Calculations on a neutral Ta interstitial in TaNbC2 [P-6m2] (32-atom cell, from the pure elements) with PET-OMAD-S (machine-learned potential) yield an E_form of 3.94 eV.

Calculations on an isolated sheet of ordered BiSbS1.5Te1.5 with PBEsol yield an ionization potential (IP) of 5.43 eV.